DFT results

* Rh<sub>3</sub>AsP (I2<sub>1</sub>2<sub>1</sub>2<sub>1</sub>, #24), under biaxial strain of +0.8% in the (100) plane: PET-OMat-S (machine-learned potential) (remark: without LO-TO splitting) maximum zone-center phonon frequency (no LO-TO splitting) 373 cm-1
* Li2CdGeBr6 (R3): PET-OMat-S (machine-learned potential) volume 27.0 Å3/atom
* CsRb<sub>2</sub>LiF<sub>4</sub> (Imm2, #44): PBE0 volume 20.8 Å3/atom
* BaCdB<sub>2</sub>O<sub>5</sub> (C2, #5): PBEsol conduction-band effective mass 0.54 m_e